First-principles data

Boltzmann equation in PET-MAD, on a structure that the potential relaxed and DFT didn't gives ZnTiTeO6 [P42nm] (temperature: 300) a free path beyond which half of the heat is carried at 300 K by the Boltzmann equation in a learned potential of 41.0 nm, a lattice thermal conductivity along a at 300 K by the Boltzmann equation in a learned potential of 7.95 W/(m K), a lattice thermal conductivity along b at 300 K by the Boltzmann equation in a learned potential of 7.95 W/(m K) and a lattice thermal conductivity along c at 300 K by the Boltzmann equation in a learned potential of 7.83 W/(m K).